Computed values

Task: estimate the PBEsol on HSE06 geometries result for Ir on Sn's site in rutile SnO2 (P42/mnm) (charge +1, spin 1, about D2h symmetry, nucleus: Sn with 6 O at 2.05 to 2.15 Å, 3.73 Å from the atom with the most spin, mean of 4 alike) (remark: the isotropic part lacks core polarization).
Answer: Fermi contact term of the ¹¹⁹Sn hyperfine interaction -13.1 MHz and anisotropic part (A∥ − a)/2 of the ¹¹⁹Sn hyperfine interaction -1.99 MHz